{"compound": "Si(110) with a monolayer of H (one on each outermost Si atom)", "system": "etch step (*Si)(*SiH)2SiF + HF(g) + NH3(g) → (*Si)(*SiH)SiF2 + *SiH2 + NH3(g) (HF breaking the Si-Si chain bond, with NH3 as the proton's relay), supercell cross-section 1.25 nm²", "method": "RPBE//r2SCAN+rVV10", "remark": "r2SCAN+rVV10 missed its lab check on barriers", "E(TS) − E(adsorbed reactants) [eV]": 1.81, "ΔETS vs. isolated reactants [eV]": 1.29, "reverse barrier from the adsorbed products [eV]": 0.90}
{"compound": "a 3-atom Cu cluster on monolayer MoTe2", "system": "unreacted with the surface", "method": "DFT-PBEsol", "remark": "the same calculation in r2SCAN+rVV10 missed its lab check", "energy of the heaped or upright form less the flat-lying form [eV]": -0.40}
{"compound": "gas-phase ligand-exchange reaction SiH(CH₃)₃ + Zn(C₂H₅)₂ → Si(CH₂CH₃)(CH₃)₃ + ZnH(C₂H₅)", "method": "PBE0-D3(BJ)//ωB97X-D3(BJ)", "remark": "not checked against measurements", "ΔH‡ (298 K, singlet path, vs. separated reactants) [kJ mol⁻¹]": 131.1}
{"compound": "amorphous Ga2O3", "system": "Ga atom (bonded to 4 O at 1.85 to 1.90 Å) (the lower in coupling of 2 such), defect-free, quenched sample 2", "method": "HSE06 on r2SCAN geometries", "remark": "such values missed their lab check; a learned potential made the glass", "⁷¹Ga QCC (C_Q) [MHz]": 15.9}
{"compound": "wurtzite-type AlN(0001) capacitor with Al-terminated NiAl(001) electrodes at zero bias", "system": "8 cation layers thick, CsCl-type NiAl strained to match the film, abrupt interfaces, single domain", "method": "r2SCAN+rVV10", "remark": "not checked against measurements; the electrode is strained by up to 6.0%", "normal component of the electric field within the film (negative if directed against the polarisation) [MV/cm]": 5.5}
{"compound": "bond scission of adsorbed CH₃NCH that gives CH₃N* and CH* on the Al-terminated (110) surface of Al₃Ta", "method": "harmonic transition-state theory on r2SCAN+rVV10//rev-vdW-DF2", "remark": "the same calculation in rev-vdW-DF2 missed its lab check on barriers", "lg(k_fwd/s⁻¹) at 200 °C": 2.5, "lg(k_fwd/s⁻¹) at 300 °C": 4.4, "lg(k_fwd/s⁻¹) at 400 °C": 5.6, "log10 kb (s⁻¹ per site, unit coverages) at 300 °C": -1.5}
{"compound": "amorphous phase of In-Ga-Zn-O with 1:2:1 cation stoichiometry", "system": "O atom (bonded to 3 In and 1 Ga at 1.88 to 2.22 Å), defect-free, melt-quenched sample 4", "method": "r2SCAN with semicore states", "remark": "such values missed their lab check; a learned potential made the glass; the sign means little, as η is near 1", "¹⁷O quadrupolar coupling constant C_Q [MHz]": -2.15}
{"compound": "Li₂Rh₃B₂", "space_group": "Pbam", "system": "r²SCAN geometry, c < a < b setting", "method": "DFT-PBEsol", "(ρ₀λ)_a, constant mean free path [×10⁻¹⁶ Ω m²]": 23.5, "ρ₀λ product along b (constant mean free path approximation) [×10⁻¹⁶ Ω m²]": 27.0, "resistivity–mean free path product for transport along c, constant-λ approximation [×10⁻¹⁶ Ω m²]": 18.2, "ρ·λ (constant-MFP model, with ρ taken as 3/Tr σ) [×10⁻¹⁶ Ω m²]": 22.3}
{"compound": "cleavage of the Si–Br bond by water, assisted by H₃PO₄, in the Si(SiH₃)₃–Br cluster model of halogen-etched silicon in aqueous solution", "system": "with 3 extra explicit water molecules and 1 M etchant, via an associative route", "method": "ωB97M-V/C-PCM//B3LYP-D4", "remark": "this method missed its lab check; no saddle was found, so a constrained structure stands in for it", "ΔG of TS1 for Si-O bond formation at 25 °C with respect to the separate reactants [kJ mol⁻¹]": 46.1}
{"compound": "HZO", "space_group": "Pc", "system": "Geᵢ migration, an ordered alloy, path: the lowest for long-range travel along one line, charge +4", "method": "DFT-PBEsol", "remark": "a rival form or path lies close; not checked against measurements", "migration volume (positive if pressure raises the barrier) [Å³]": -2.4, "biaxial strain sensitivity of the activation energy for migration, (001) plane, tension positive [meV/%]": 73, "strain coefficient of the migration energy under uniaxial tension along [100] [meV/%]": 21}
{"compound": "cleavage of the CF–Cl bond in gas-phase CFCl", "method": "ωB97M-V//ωB97X-D3(BJ)", "remark": "not checked against measurements", "BDE(0 K) [eV]": 3.47}
{"compound": "amorphous Si₃N₄ surface with 4.3 NH₂ nm⁻² and 4.3 NH nm⁻²", "system": "tricarbonyl(trimethylenemethane)ruthenium adsorbed on a full inhibitor layer of acetylacetone (enol) (bound by Hacac + NH2* → C5H7O2* + NH3; 3.4 per nm²), less one molecule per cell,, simulation cell cross-section 1.16 nm²", "method": "transition-state theory on HSE06-D3(BJ)//r2SCAN+rVV10", "remark": "not checked against measurements; one patch of a glass that a learned potential made; the slab has a lower form; with estimated vibrations", "molecular desorption activation energy from the local Arrhenius slope at 250 °C [eV]": 0.47, "log10 of the molecular desorption rate constant in s⁻¹ at 150 °C": 11.9, "log10 of the molecular desorption rate constant in s⁻¹ at 250 °C": 13.0}
{"compound": "indium gallium zinc oxide", "space_group": "R3m", "system": "magnesium at an interstitial site", "method": "r2SCAN with HSE06 band edges", "remark": "a further charge may be stable; a lower state may be missing", "most positive stable charge [e]": 2, "lower limit of the stable charge states [e]": 0.00}
{"compound": "gas-phase reaction Sb(OtBu)3 → Sb(OtBu)2 + OtBu", "method": "ωB97M(2)//PBE0-D3(BJ)", "remark": "not checked against measurements", "reaction enthalpy for bond cleavage at 298 K [kJ mol⁻¹]": 330.7}
{"compound": "Ru(0001) with a quarter monolayer of atomic oxygen adsorbed at hcp hollows in a (2×2) arrangement", "system": "surface Ru atom (bonded to 9 Ru, and to Cl of the adsorbate; 1.2 Å below the adsorbate-free surface's top heavy atom; one of 3 alike) beside reacted GeCl4 (split into Cl2Ge (on O and Ru) and 2 × Cl (on Ru)), adsorbed at an areal density of 0.99/nm²", "method": "RPBE ΔSCF on r2SCAN+rVV10 geometries", "remark": "its lab check passed, but had no case like this; other products may be lower", "Ru 3d5/2 core-electron binding energy (CEBE) from EF on a scale anchored to one measured line [eV]": 279.70, "Ru 3d5/2 binding energy shift relative to the substrate peak [eV]": -0.29}
{"compound": "OH-terminated amorphous SiO₂ (4.1 OH nm⁻²)", "system": "gain peak (mostly the antisymmetric deformation of CH3 bonded to N) in the infrared difference spectrum (after less before, reacting groups only, field normal to the surface, 20 cm-1 line width) of the step O-H* + SiMe3(NMe2) → O-SiMe2(NMe2)* + CH4, supercell cross-section 1.5 nm²", "method": "r2SCAN+rVV10", "remark": "such values missed their lab check in r2SCAN+rVV10; one small patch, and a learned potential made the glass; noisy force constants; the product may have lower forms", "band position (harmonic approximation) [cm⁻¹]": 1486}
{"compound": "COOH(ads) → CO₂(ads) + H(ads) on the Ir(211) surface", "method": "harmonic transition-state theory on optB88-vdW//rev-vdW-DF2", "remark": "the same calculation in rev-vdW-DF2 missed its lab check on barriers", "lg(k_fwd/s⁻¹) at 200 °C": 4.0, "lg(k_fwd/s⁻¹) at 300 °C": 5.6, "lg(k_fwd/s⁻¹) at 400 °C": 6.8, "log10 kb (s⁻¹ per site, unit coverages) at 300 °C": 3.8}
{"compound": "SiN/t-MoSi₂(112) (Si-terminated)", "method": "r2SCAN+rVV10//rev-vdW-DF2", "remark": "the same calculation in rev-vdW-DF2 missed its lab check; the surface itself rearranges", "reaction energy to form it from the gases NH₃, SiH₄ and H₂ [eV]": -0.09}
{"compound": "Mn at a Σ = 13 (431)[1̄11] symmetric tilt GB in face-centred cubic Cu", "system": "most open Cu substitutional site, solute coverage 1/0.98 nm⁻²", "method": "DFT-r2SCAN", "remark": "this method missed its lab check", "energy change on moving the solute from a substitutional site in bulk Cu to the segregation site [eV]": -0.43}
{"compound": "B2 PdAl", "space_group": "Pm-3m", "system": "r2SCAN structure", "method": "DFT-PBEsol", "ρ₀ × λ, isotropic constant electron mean free path [×10⁻¹⁶ Ω m²]": 8.07}
{"compound": "Al₇BN₈", "space_group": "Cm", "system": "arsenic at an interstitial site, ordered alloy, under the most favorable growth conditions for the defect, Δμ_As = 0 eV relative to the elemental phase", "method": "r2SCAN with HSE06 band edges", "remark": "a lower state may be missing; an unsure finite-size correction; not checked against measurements", "formation energy at the VBM for charge state +3 [eV]": -1.46}
{"compound": "B at the grain boundary of a Σ3 (110) twist bicrystal of bcc Mo", "system": "interstitial solute, areal density 2.37 nm⁻²", "method": "LAK + Landauer transport", "remark": "the same calculation in r2SCAN missed its lab check on pure metals' clean boundaries; may not be converged", "change in specific resistance relative to the clean grain boundary [fΩ m²]": 0.086, "area-specific resistance [fΩ m²]": 0.877, "average electron reflection coefficient [%]": 49.4, "ballistic Landauer conductance per unit area [×10¹⁵ S/m²]": 0.5630}
{"compound": "orthorhombic (Pca2_1) ZrO₂(001) ferroelectric capacitor with Hf-terminated HfN(111) electrodes at zero bias", "system": "NaCl-type HfN strained onto a film of 8 cation planes, sharp-interface monodomain model, polarization relative to the cubic CaF₂-type structure", "method": "PBEsol with a finer k-mesh on r2SCAN+rVV10 geometries", "remark": "the same calculation in r2SCAN+rVV10 missed its lab check; a band edge is near the Fermi level in r2SCAN+rVV10, so carriers may spill into the film; includes any change in the interface's bonding", "electron barrier change ΔΦn upon polarization switching (away from the electrode minus toward it) [eV]": 0.60}
{"compound": "amorphous phase of In-Ga-Zn-O with 4:1:1 cation stoichiometry", "system": "O atom (bonded to 3 In and 1 Zn; 2.64 Å from the defect) at an O vacancy holding one H (charge +1; as H on metal; the missing O was bonded to 3 In and 1 Zn; nearest metals Zn at 1.9 Å, In at 2.1 Å, In at 2.2 Å, In at 2.4 Å and In at 3.6 Å)", "method": "LAK on r2SCAN geometries", "remark": "such values missed their lab check; a learned potential made the glass", "¹⁷O quadrupolar coupling constant C_Q [MHz]": 4.65}